Q: What does CCSD(T)//ωB97X-D3(BJ) give for the gas-phase electron-impact dissociative ionization e + Ti(SH)3 → Ti(SH)2⁺ + SH + 2e (remark: not checked against measurements)?
A: The thermochemical threshold energy at 0 K is 10.99 eV.

Task: estimate the PBE0-D3(BJ)//ωB97X-D3(BJ) result for the gas-phase dissociative electron attachment e⁻ + Nb(NMe2)4 → Nb(NMe2)3⁻ + NMe2 (remark: not checked against measurements; a ground state's spin is unsure).
Answer: thermochemical threshold energy at 0 K 3.18 eV

Task: estimate the ωB97M-V//ωB97X-D3(BJ) result for the process PbH4(g) + e⁻ → PbH3(g) + H⁺(g) + 2e⁻ (remark: not checked against measurements).
Answer: thermochemical threshold energy at 0 K 16.31 eV

Q: What does B2GP-PLYP-D3(BJ)//ωB97X-D3(BJ) give for dissociative ionization of gas-phase NbOF3 by electron impact to give NbF3⁺ + O + 2e⁻ (remark: not checked against measurements)?
A: The thermochemical threshold energy at 0 K is 16.22 eV.

Task: estimate the B2GP-PLYP-D3(BJ)//ωB97X-D3(BJ) result for the electron-attachment-induced fragmentation of vapor-phase InO(OH) into In(OH)⁻ and neutral O (remark: not checked against measurements).
Answer: thermochemical threshold energy at 0 K 2.31 eV

Task: estimate the CCSD(T)//ωB97X-D3(BJ) result for the gas-phase dissociative electron attachment e⁻ + SnMe(OH)3 → SnMe(OH)2⁻ + OH (remark: not checked against measurements).
Answer: thermochemical threshold energy at 0 K 1.68 eV

Q: What does r2SCAN-D4//ωB97X-D3(BJ) give for the gas-phase dissociative ionization e⁻ + ZnMe(CH2Ph) → Zn(CH2Ph)⁺ + CH3 + 2 e⁻ (remark: not checked against measurements)?
A: The thermochemical threshold energy at 0 K is 9.55 eV.

Task: estimate the PBE0-D3(BJ)//ωB97X-D3(BJ) result for the gas-phase dissociative ionization e⁻ + ZrF4(NMe3) → ZrF4 + NMe3⁺ + 2 e⁻ (remark: not checked against measurements).
Answer: thermochemical threshold energy at 0 K 8.64 eV

Task: estimate the ωB97M-V//ωB97X-D3(BJ) result for the gas-phase dissociative ionization e⁻ + C2H5Br → CH2Br⁺ + CH3 + 2 e⁻ (parent molecule: bromoethane).
Answer: thermochemical threshold energy at 0 K 12.40 eV

Task: estimate the CCSD(T)//ωB97X-D3(BJ) result for the gas-phase electron-impact dissociative ionization e + PO2(OH) → PO2⁺ + OH + 2e (remark: not checked against measurements).
Answer: thermochemical threshold energy at 0 K 15.23 eV

Task: estimate the CCSD(T)//ωB97X-D3(BJ) result for the electron-attachment-induced fragmentation of vapor-phase SiH2(CO) into SiH(CO)⁻ and neutral H (remark: not checked against measurements).
Answer: thermochemical threshold energy at 0 K 1.43 eV

Q: What does PBE0-D3(BJ)//ωB97X-D3(BJ) give for the gas-phase dissociative ionization e⁻ + CuO2 → CuO⁺ + O + 2 e⁻ (remark: not checked against measurements; the double hybrid and the other functionals disagree; a ground state's spin is unsure)?
A: The thermochemical threshold energy at 0 K is 12.00 eV.